{"compound": "Li2RhAl", "space_group": "F-43m", "method": "r2SCAN", "dNN(Li–Al) [Å]": 2.58, "NN Li–Li separation [Å]": 2.58, "dNN(Li–Rh) [Å]": 2.58}
{"compound": "AgGa8Al5", "space_group": "I-4, tetragonal", "method": "r2SCAN", "dNN(Ga–Al) [Å]": 2.58, "NN Ga–Ga separation [Å]": 2.62, "dNN(Ag–Ga) [Å]": 2.72}
{"compound": "Rb3PuBr7", "space_group": "Cm, monoclinic", "method": "r2SCAN+U", "dNN(Pu–Br) [Å]": 2.75, "dNN(Rb–Br) [Å]": 3.35}
{"compound": "CaAgGe2", "space_group": "Pnma", "method": "r2SCAN", "NN Ge–Ge separation [Å]": 2.47, "dNN(Ag–Ge) [Å]": 2.65, "dNN(Ca–Ge) [Å]": 3.10}
{"compound": "Cs3LaCe2Te6", "space_group": "C2/m, monoclinic", "method": "r2SCAN+rVV10", "dNN(Ce–Te) [Å]": 3.22, "dNN(La–Te) [Å]": 3.24, "dNN(Cs–Te) [Å]": 3.80}
{"compound": "BiAlIrO6", "space_group": "P-31c, trigonal", "method": "r2SCAN", "dNN(Al–O) [Å]": 1.90, "dNN(Ir–O) [Å]": 1.93, "dNN(Bi–O) [Å]": 2.34}
{"compound": "Sr6ZnIr2O12", "space_group": "C2/m, monoclinic", "method": "r2SCAN", "dNN(Ir–O) [Å]": 1.90, "dNN(Zn–O) [Å]": 2.05, "dNN(Sr–O) [Å]": 2.39}
{"compound": "GdIrCu", "space_group": "Imma, orthorhombic", "method": "r2SCAN", "NN Cu–Cu separation [Å]": 2.48, "dNN(Ir–Cu) [Å]": 2.64, "dNN(Gd–Ir) [Å]": 2.99}